{"formula": "amorphous InGaZnO4 of low density (5.24 g/cm³)", "case": "O atom (bonded to 2 In, 1 Ga and 1 Zn; 3.04 Å from the defect) at interstitial H (charge -1; as a hydroxyl; nearest metals Ga at 2.5 Å, In at 2.6 Å, In at 2.9 Å, Ga at 2.9 Å and In at 3.0 Å)", "xc": "HSE06 on r²SCAN geometries", "remark": "such values missed their lab check; a learned potential made the glass; metals trap two of the electrons, and in HSE06 such forms are almost never as stable as charge +1; includes a lasting rearrangement of the glass", "electric quadrupole coupling constant C_Q of the O-17 nucleus [MHz]": -2.95}